Simulation summary

| Crystal | Symmetry | System | Theory | Electron band mass [m₀] |
|---|---|---|---|---|
| monoclinic Cs$_{4}$Pd$_{2}$TeSe$_{3}$ | Pm | - | r2SCAN+D3(BJ) | 1.31 |
| rhombohedral tin disulfide (SnS$_{2}$) | R$\bar{3}$m | ultrathin sheet, number of layers: 3 | TASK | 0.40 |
| tetragonal Sr$_{2}$Cu$_{2}$OSeF$_{2}$ | P4mm | - | HSE06 | 0.37 |
| tetragonal beryllium copper chloride (BeCu$_{2}$Cl$_{4}$) | I$\bar{4}$2m | - | PBEsol+U | 0.36 |